DFT results

When (tert-butylimido)tris(dimethylamido)tantalum adsorbed on a full inhibitor layer of (dimethylamino)trimethylsilane (bound by SiMe3(NMe2) + H* → SiC3H9* + C2H7N; 2.8 per nm²) on OH-terminated amorphous SiO₂ (4.1 OH nm⁻²) (1.45 nm² cell) is calculated with r2SCAN+rVV10 (remark: one patch of a glass that a learned potential made; the slab has a lower form), the shortest distance from the molecule's Ta to an inhibitor's H is 3.14 Å, the height of the precursor's Ta above the undisturbed layer's top heavy atom is 2.9 Å and the net Bader charge of the adsorbed molecule is 0.01 e.

We ran transition-state theory on r2SCAN+rVV10 on the reaction Hf(MeCp)2Me2 → C14H19Hf* + H* (by C-H scission; Hf(MeCp)2Me2 = dimethylbis(methylcyclopentadienyl)hafnium) at a full inhibitor layer of aniline (bound by aniline → C6H6N* + ½ H2; 2.7 per nm²) on clean W(110) surface (1.48 nm² cell, gas at 10 Pa) (remark: not checked against measurements; assumes that the H is carried off; with estimated vibrations) and found that its log10 of the net rate per site in s⁻¹, ignoring competing reactions (150 °C) is -5.0, its log10 of the net rate per site in s⁻¹, ignoring competing reactions (250 °C) is -4.7 and its log10 of the net rate per site in s⁻¹, ignoring competing reactions (350 °C) is -4.4.

We ran transition-state theory on optB88-vdW//r2SCAN+rVV10 on the reaction MoO2Cl2 → MoO2Cl* + Cl* at a full inhibitor layer of aniline (bound by aniline + OH* → C6H6N* + H2O; 3.3 per nm²) on hydroxylated hexagonal La2O3(0001), with 10.0 OH per nm² (1.20 nm² cell, gas at 10 Pa) (remark: not checked against measurements; from a constrained structure, not a true saddle; the constraint may raise the top; the slab has a lower form; the surface has many forms, and lower ones may exist; with estimated vibrations) and found that its log10 of the rate constant of the reaction from the adsorbed state in s⁻¹ (400 °C) is 4.8.

We ran transition-state theory on r2SCAN+rVV10 on the reaction MoO2Cl2 → MoO2Cl* + Cl* at a full inhibitor layer of 1,3-diisopropylimidazol-2-ylidene (bound by IiPr → C9H15N2* + ½ H2; 1.7 per nm²), less one molecule per cell, on clean (100) surface of TiN (1.78 nm² cell, gas at 10 Pa) (remark: not checked against measurements; its electronic state is in doubt; with estimated vibrations) and found that its Arrhenius activation energy of the reaction from the adsorbed state (400 °C) is 0.94 eV, its log10 of the prefactor of the reaction from the adsorbed state in s⁻¹ (400 °C) is 13.2, its log10 of the rate constant of the reaction from the adsorbed state in s⁻¹ (400 °C) is 6.2, its log10 of the reverse rate constant in s⁻¹ (400 °C) is 9.9 and its log10 of the forward rate per site in s⁻¹, ignoring the reverse reaction (400 °C) is 4.2.